Simulation summary

| formula | space group | case | theory | calculated band gap [eV] |
|---|---|---|---|---|
| VRh8 | - | (100)-cut slab, about 8 Å thick ({110} on the underlying cubic axes), with Ir for the outermost Rh | PBEsol+DMFT | 0.00 |
| (100) SrCu4Ga4 surface | I4/m | 8.3 Å film | HSE06 | 0.00 |